| crystal | symmetry | functional | lattice energy UL [kJ mol⁻¹] |
|---|---|---|---|
| Pt2TeCl6 | P-1 | r2SCAN+D4 | 213.1 |
| SBr2 | I-42d | r2SCAN+D4 | 51.2 |
| B2H6 | P21/c | r2SCAN+D4 | 22.8 |
| SnCl4 | P21/c | r2SCAN+rVV10 | 57.2 |